{"compound": "VPt₆Ga", "space_group": "P4/mmm, #123", "method": "r²SCAN", "plasma frequency [eV]": 3.59, "rms Fermi velocity [×10⁵ m/s]": 3.44, "resistivity times mean free path [×10⁻¹⁶ Ω m²]": 14.3, "lowest plasma frequency [eV]": 2.76, "highest plasma frequency [eV]": 3.94, "resistivity times mean free path along best axis [×10⁻¹⁶ Ω m²]": 12.3}
{"compound": "La2Zn3In", "space_group": "Fmmm", "method": "r²SCAN", "nearest neighbours (Zn–Zn) [Å]": 2.61, "nearest neighbours (Zn–In) [Å]": 2.73, "nearest neighbours (La–Zn) [Å]": 3.24, "nearest neighbours (La–In) [Å]": 3.35}
{"compound": "La₃Bi", "space_group": "Pm3̄m, #221", "method": "r2SCAN+rVV10", "states at the Fermi level [per eV per atom]": 1.22}
{"compound": "Sr4Sn4O11", "space_group": "P1", "method": "r²SCAN", "mean electron effective mass [m_e]": 0.72}
{"compound": "Co₃Pt₁₂Cu", "space_group": "P4/mmm, #123", "method": "r²SCAN", "states at the Fermi level per eV per atom of its element (Co 3d)": 0.59, "states at the Fermi level per eV per atom of its element (Pt 5d)": 0.83, "states at the Fermi level per eV per atom of its element (Cu 3d)": 0.32}
{"compound": "BaRhAgSb₂", "space_group": "P4/nmm, #129", "method": "r2SCAN+rVV10", "electrons per atom (filled shells, Sb 5s)": 1.7, "band centre from the Fermi level (filled shells, Sb 5s) [eV]": -9.54, "electrons per atom (filled shells, Sb 5p)": 3.8, "band centre from the Fermi level (filled shells, Sb 5p) [eV]": -2.92}
{"compound": "Y₂Ir₃PtGe₄", "space_group": "P4̄m2, #115", "method": "r²SCAN", "mean Bader basin volume (Y) [Å³]": 15.1, "mean Bader basin volume (Ir) [Å³]": 22.8, "mean Bader basin volume (Pt) [Å³]": 21.3, "mean Bader basin volume (Ge) [Å³]": 14.6}
{"compound": "Ta₄Nb₅Pd", "space_group": "P4/mmm, #123", "method": "r²SCAN", "plasma frequency [eV]": 5.62, "rms Fermi velocity [×10⁵ m/s]": 4.51, "resistivity times mean free path [×10⁻¹⁶ Ω m²]": 7.64, "lowest plasma frequency [eV]": 4.13, "highest plasma frequency [eV]": 6.23, "resistivity times mean free path along best axis [×10⁻¹⁶ Ω m²]": 6.16}
{"compound": "Ba₂Sr₆Pt", "space_group": "Fm3̄m, #225", "method": "r²SCAN", "computed band gap with spin-orbit coupling [eV]": 0.00}
{"compound": "Ce₄Ga₂O₄S₅", "space_group": "P1, #1", "method": "r²SCAN", "states at the Fermi level [per eV per atom]": 0.75}
{"compound": "RbOsF₆", "space_group": "R3̄, #148", "method": "r²SCAN", "cohesive energy with spin-orbit coupling [eV/atom]": 4.15}
{"compound": "SrCaAgZn", "space_group": "Amm2, #38", "method": "r²SCAN", "bulk modulus [GPa]": 31}